Calculated properties

We ran r²SCAN on the (112) surface of VCr2C (Cmcm) (no spin) and found that its E_vac − EF is 4.5 eV.
When the (112) surface of NbMnSi (Pnma) is calculated with r²SCAN, the E_vac − EF is 4.4 eV.
When a (10-1)-oriented As2 Nb1 Ti1 surface (#11) is calculated with r²SCAN, the E_vac − EF is 4.3 eV.
When the (101) surface of ScFeSi (Pnma) is calculated with r²SCAN, the E_vac − EF is 3.3 eV.